First-principles data

Calculations on AgHg2GaS4 [I-42m, No. 121] with PET-OMat-S (machine-learned potential) yield a lowest optical phonon at the zone centre (negative if imaginary) of 29.45 cm⁻¹.
With PBEsol, we obtain for Ba2AuO2Cl [R-3m] (+1% biaxial strain in the (11-20) plane) a lowest optical phonon at the zone centre (negative if imaginary) of 40.58 cm⁻¹, a mean electronic relative permittivity of 3.773 and a long-wavelength refractive index (mean over directions) of 1.942.
Calculations on NbAuLi [Cmme, No. 67] (pressurized to 12 GPa) with HSE06 yield a lowest optical phonon at the zone centre (negative if imaginary) of 55.94 cm⁻¹.
With PBEsol, we obtain for HfAu4 [I4/m, No. 87] a lowest optical phonon at the zone centre (negative if imaginary) of 78.47 cm⁻¹.
With PBEsol, we obtain for MgZnTe2 [P-4m2, No. 115] (ε_[001] = -1.2%, uniaxial) a lowest optical phonon at the zone centre (negative if imaginary) of 53.78 cm⁻¹, a mean lattice thermal conductivity at 300 K of 9.236 W/(m K), a lattice thermal conductivity across the c axis at 300 K of 9.987 W/(m K), a lattice thermal conductivity along the c axis at 300 K of 7.735 W/(m K) and a mean lattice thermal conductivity at 300 K with a single isotope of each element of 9.538 W/(m K).
With rVV10, we obtain for O1-NiO2 [P-3m1] (+4.5% shear strain between [11-20] and [0001]) (remark: doubtful: it relaxed to a cell whose proportions differ from the given one's by over 8%) a lowest optical phonon at the zone centre (negative if imaginary) of 470.7 cm⁻¹.
Calculations on KLiZn3O4 [Cm, No. 8] with r²SCAN yield a lowest optical phonon at the zone centre (negative if imaginary) of 102.7 cm⁻¹, a mean electronic relative permittivity of 3.662 and a long-wavelength refractive index (mean over directions) of 1.914.
In the lab, unstrained ZnS (phase not stated) shows an electronic permittivity of 5.13 (single crystal, square of refractive index extrapolated to long wavelength, prism refraction) and a refractive index of 2.3 (approximate). In the lab, unstrained ZnS (wurtzite, P63mc) shows a size of the birefringence of 0.02. Calculations on ZnS [R3m, No. 160] (keeping the ZnSe lattice) with PBEsol yield a lowest optical phonon at the zone centre (negative if imaginary) of 58.56 cm⁻¹, a mean electronic relative permittivity of 6.242, a long-wavelength refractive index (mean over directions) of 2.498 and a birefringence (extraordinary less ordinary index) of 0.009.
With PBEsol, we obtain for Ba2SrAs2 [P-3m1] (-1.5% biaxial strain in the (0001) plane) a lowest optical phonon at the zone centre (negative if imaginary) of 68.95 cm⁻¹.
With PBEsol, we obtain for GaAl2P3 [P3m1] (at 1.5 GPa) a lowest optical phonon at the zone centre (negative if imaginary) of 78.13 cm⁻¹, a mean lattice thermal conductivity at 300 K of 46.07 W/(m K), a lattice thermal conductivity across the c axis at 300 K of 51.70 W/(m K), a lattice thermal conductivity along the c axis at 300 K of 34.82 W/(m K) and a mean lattice thermal conductivity at 300 K with a single isotope of each element of 47.17 W/(m K).
Calculations on Mg2ZnPb3Se3Te3 [P31m, No. 157] with HISS yield a lowest optical phonon at the zone centre (negative if imaginary) of 40.13 cm⁻¹.
With PBEsol, we obtain for Mg2Sn2Se3Te [Cm, No. 8] (under biaxial strain of -1% in the (100) plane) a lowest optical phonon at the zone centre (negative if imaginary) of 64.68 cm⁻¹.
With PET-OMAD-S (machine-learned potential), we obtain for NaLi3Be2S4 [Cm, No. 8] (pressurized to 2 GPa) a lowest optical phonon at the zone centre (negative if imaginary) of 124.0 cm⁻¹.
Calculations on MgSnTeO6 [P312, No. 149] with r²SCAN yield a lowest optical phonon at the zone centre (negative if imaginary) of 111.9 cm⁻¹, a mean electronic relative permittivity of 3.523, a long-wavelength refractive index (mean over directions) of 1.877 and a birefringence (extraordinary less ordinary index) of -0.185.
With MACE-MPA-0+D3(BJ) (machine-learned potential), we obtain for AgGaSTe [Cc] a lowest optical phonon at the zone centre (negative if imaginary) of 32.00 cm⁻¹.
With PBEsol, we obtain for TiRhPt [Imm2, No. 44] a lowest optical phonon at the zone centre (negative if imaginary) of 67.60 cm⁻¹.
With PET-OMat-S (machine-learned potential), we obtain for Zr3Ti3Ge2P [P-62m, No. 189] a lowest optical phonon at the zone centre (negative if imaginary) of 142.7 cm⁻¹.
With SevenNet-l3i5 (machine-learned potential), we obtain for RhCuTe4 [P2/m, No. 10] (ε_[100] = +0.8%, uniaxial) a lowest optical phonon at the zone centre (negative if imaginary) of 34.41 cm⁻¹.
With PBEsol, we obtain for HfCuSi2 [P4/nmm, No. 129] (under biaxial strain of -2.4% in the (001) plane) a lowest optical phonon at the zone centre (negative if imaginary) of 110.6 cm⁻¹.
With r²SCAN, we obtain for B3 MgSe (under biaxial strain of +2.4% in the (001) plane) a lowest optical phonon at the zone centre (negative if imaginary) of 260.3 cm⁻¹, a mean lattice thermal conductivity at 300 K of 26.32 W/(m K), a lattice thermal conductivity across the c axis at 300 K of 26.66 W/(m K), a lattice thermal conductivity along the c axis at 300 K of 25.63 W/(m K) and a mean lattice thermal conductivity at 300 K with a single isotope of each element of 29.20 W/(m K).
Calculations on AgGaSiSe4 [I-4, No. 82] with PBEsol yield a lowest optical phonon at the zone centre (negative if imaginary) of 51.08 cm⁻¹, a mean electronic relative permittivity of 8.395, a long-wavelength refractive index (mean over directions) of 2.897 and a birefringence (extraordinary less ordinary index) of 0.009.
Calculations on VRuPtAu [Pmmm] with r²SCAN (remark: doubtful) yield a lowest optical phonon at the zone centre (negative if imaginary) of 92.62 cm⁻¹.
With HSE06, we obtain for BaSnS3 [C2/m, No. 12] a lowest optical phonon at the zone centre (negative if imaginary) of 35.21 cm⁻¹.
With r²SCAN, we obtain for SrPdZnAl2 [I4mm] a lowest optical phonon at the zone centre (negative if imaginary) of 104.0 cm⁻¹.
Calculations on SbTe2 [C2/m, No. 12] (keeping the AsTe2 lattice) with LDA yield a lowest optical phonon at the zone centre (negative if imaginary) of 26.58 cm⁻¹.
Calculations on Bi2O2Se [I4/mmm, No. 139] (under biaxial strain of +1% in the (100) plane) with HSE06 yield a lowest optical phonon at the zone centre (negative if imaginary) of -29.17 cm⁻¹.
Calculations on NaScRuH6 [F-43m, No. 216] with PET-OMAD-S (machine-learned potential) yield a lowest optical phonon at the zone centre (negative if imaginary) of 173.1 cm⁻¹.
Calculations on Si3C [P-3m1, No. 164] (ε_[11-20] = +2%, uniaxial) with MEAM (force field) yield a lowest optical phonon at the zone centre (negative if imaginary) of -53.68 cm⁻¹.
Calculations on CoGe2 [Cmce, No. 64] (under biaxial strain of -1.5% in the (100) plane) with r²SCAN yield a lowest optical phonon at the zone centre (negative if imaginary) of 119.6 cm⁻¹.
Calculations on In2Ga6Se7S [P3m1, No. 156] (under biaxial strain of -0.5% in the (0001) plane) with PET-MAD-S 1.6+D3(BJ) (machine-learned potential) yield a lowest optical phonon at the zone centre (negative if imaginary) of 11.26 cm⁻¹.
Calculations on CaSrF2 [R-3m, No. 166] with r²SCAN yield a lowest optical phonon at the zone centre (negative if imaginary) of 93.09 cm⁻¹.
Calculations on MgY2Rh2 [Immm] with PBEsol yield a lowest optical phonon at the zone centre (negative if imaginary) of 105.7 cm⁻¹.